- amorphous SiO2 with 4.1 OH per nm², band of the O-H stretch of hydrogen-bonded OH bonded to Si (one mode per cell) at the reacting site after the step O-H* + O-Si(nPr)Cl2* → (O)2Si(nPr)Cl* + HCl (earlier: Si(nPr)Cl3 binds at O-H and loses Cl as HCl), 1.5 nm² cell: r2SCAN+rVV10 (remark: not checked against measurements; one small patch, and a learned potential made the glass; the product may have lower forms) infrared intensity (per cell, field normal to the surface) 5.7 km/mol